* ligand-exchange pathway from RuCl4 + GeH4 to RuHCl3 + GeH3Cl in the gas phase: ωB97X-D3(BJ) length of the newly formed Ge–Cl bond in the second product 2.15 Å, Ge-Cl Mayer BO (bond formed, product 2) 1.01, Hirshfeld charge on Ge in the second product 0.33 e